Calculated properties

SnGe (P3m1) / RPBE / D(E) averaged from about 0.4 eV below to about 0.4 eV above EF: 0.149 states/eV per atom
ZrScAg6 (P-6m2) / PBEsol / D(E) averaged from about 0.4 eV below to about 0.4 eV above EF: 0.740 states/eV per atom